| Compound | Space group | System | Theory | Result |
|---|---|---|---|---|
| TaMoVCrC2 | P4mm | ε_[110] = -1%, uniaxial | MS-PBEl | N(E) within ~0.2 eV of E_F 0.508 states/eV per atom; strain energy per atom 2.279 meV atom⁻¹; tension-positive uniaxial stress -6.075 GPa |
| KVF2Cl2 | P4/mmm | - | DFT (PBEsol) | N(E) within ~0.2 eV of E_F 0.513 states/eV per atom; degree of spin polarisation around E_F 100 %; G_VRH 26.59 GPa; VRH-averaged elastic modulus E 68.45 GPa; elastic modulus C11 142.9 GPa; elastic modulus C12 31.42 GPa |
| ZrNi2Si2 | I4/mmm | +2.4% (001) biaxial strain, out-of-plane dimension fixed | DFT (PBEsol) | N(E) within ~0.2 eV of E_F 0.571 states/eV per atom; strain energy per atom 17.62 meV atom⁻¹; average in-plane stress (σ_xx + σ_yy)/2 (tensile > 0) 8.369 GPa |
| LaY4 | I4/m | - | rev-vdW-DF2 | N(E) within ~0.2 eV of E_F 1.557 states/eV per atom |
| Zr2CO | R-3m | +0.5% uniaxial strain along [0001] | DFT (r2SCAN) | N(E) within ~0.2 eV of E_F 0.283 states/eV per atom; average electron speed at the Fermi level 6.700 10⁵ m/s; isotropically averaged Drude plasma energy 5.806 eV; intraband plasma frequency ω_p (E ∥ ab) 6.672 eV; Drude plasma frequency for light polarized along c 3.480 eV; (ρλ)_avg over directions 12.31 10⁻¹⁶ Ω m² |
| Sc3NbO | Pm-3m | - | r2SCAN+D3(BJ) | N(E) within ~0.2 eV of E_F 1.154 states/eV per atom |
| Mg2LaPt2 | I4/mmm | - | r2SCAN+SOC | N(E) within ~0.2 eV of E_F 0.434 states/eV per atom |
| CaAuZn2Sn | I4mm | - | HISS | N(E) within ~0.2 eV of E_F 0.340 states/eV per atom |
| Ba2ZnIn | P4/mmm | - | hybrid DFT (HSE06) | N(E) within ~0.2 eV of E_F 0.629 states/eV per atom; average electron speed at the Fermi level 4.201 10⁵ m/s; G_VRH 15.68 GPa; VRH-averaged elastic modulus E 37.93 GPa; elastic modulus C11 44.44 GPa; elastic modulus C12 5.93 GPa |
| TiNbMoSi | P4mm | lattice fixed to that of TiNbMoGa | r2SCAN+rVV10 | N(E) within ~0.2 eV of E_F 0.691 states/eV per atom; average electron speed at the Fermi level 3.304 10⁵ m/s |
| Nb4WMo | P-3m1 | - | DFT (r2SCAN) | N(E) within ~0.2 eV of E_F 0.944 states/eV per atom; isotropically averaged Drude plasma energy 7.546 eV; intraband plasma frequency ω_p (E ∥ ab) 7.542 eV; Drude plasma frequency for light polarized along c 7.553 eV; (ρλ)_avg over directions 6.117 10⁻¹⁶ Ω m²; resistivity–mean free path product in the basal plane 6.144 10⁻¹⁶ Ω m² |
| YAu3P | P4mm | - | hybrid DFT (HSE06) | N(E) within ~0.2 eV of E_F 0.282 states/eV per atom |
| Fe3Al2Si | P4/mmm | - | HSE12 | N(E) within ~0.2 eV of E_F 0.195 states/eV per atom; degree of spin polarisation around E_F -20.54 %; maximum local spin moment 3.137 μ_B |
| HfPdCuIn | F-43m | +4.5% biaxial strain in the (110) plane, other dimensions held | DFT (r2SCAN) | N(E) within ~0.2 eV of E_F 0.408 states/eV per atom; average electron speed at the Fermi level 5.266 10⁵ m/s; strain energy per atom 61.34 meV atom⁻¹; average in-plane stress (σ_xx + σ_yy)/2 (tensile > 0) 11.57 GPa |
| CrPd3 | Pm-3m | lattice fixed to that of CrRh3 | WC | N(E) within ~0.2 eV of E_F 1.195 states/eV per atom; average electron speed at the Fermi level 2.614 10⁵ m/s; degree of spin polarisation around E_F 60.15 %; maximum local spin moment 2.471 μ_B |
| MnRuNiAl | F-43m | +2.25% uniaxial strain along [001], other dimensions held | hybrid DFT (HSE06) | N(E) within ~0.2 eV of E_F 0.356 states/eV per atom; degree of spin polarisation around E_F 24.31 %; maximum local spin moment 4.023 μ_B; strain energy per atom 5.223 meV atom⁻¹; tension-positive uniaxial stress 5.601 GPa |
| WCoAl5 | P4/mmm | - | DFT (PBEsol) | N(E) within ~0.2 eV of E_F 0.614 states/eV per atom; G_VRH 68.96 GPa; VRH-averaged elastic modulus E 178.2 GPa; elastic modulus C11 215.9 GPa; elastic modulus C12 94.29 GPa; elastic modulus C13 103.6 GPa |
| Ti2PdCu | P4/mmm | lattice fixed to that of Sc2PdCu | DFT (PBEsol) | N(E) within ~0.2 eV of E_F 1.404 states/eV per atom; average electron speed at the Fermi level 2.218 10⁵ m/s; degree of spin polarisation around E_F 10.15 %; maximum local spin moment 0.417 μ_B |
| NiZnAs | F-43m | - | DFT (r2SCAN) | N(E) within ~0.2 eV of E_F 0.435 states/eV per atom; average electron speed at the Fermi level 6.751 10⁵ m/s; isotropically averaged Drude plasma energy 6.302 eV; (ρλ)_avg over directions 9.330 10⁻¹⁶ Ω m² |
| MgZr2Rh3 | P4/mmm | - | hybrid DFT (HSE06) | N(E) within ~0.2 eV of E_F 0.442 states/eV per atom |
| Ta5NbC4 | P4/m | at 6 GPa | r2SCAN+SOC | N(E) within ~0.2 eV of E_F 0.378 states/eV per atom |
| TaRu3Al2 | P4/mmm | - | r2SCAN+SOC | N(E) within ~0.2 eV of E_F 0.351 states/eV per atom |
| NaCl-type cadmium selenide | - | +2.4% (110) biaxial strain, out-of-plane dimension fixed | DFT (PBEsol) | N(E) within ~0.2 eV of E_F 0.317 states/eV per atom; average electron speed at the Fermi level 3.992 10⁵ m/s; strain energy per atom 11.93 meV atom⁻¹; average in-plane stress (σ_xx + σ_yy)/2 (tensile > 0) 3.385 GPa |
| LaPdAs2 | R-3m | - | optB88-vdW | N(E) within ~0.2 eV of E_F 0.637 states/eV per atom; average electron speed at the Fermi level 3.484 10⁵ m/s |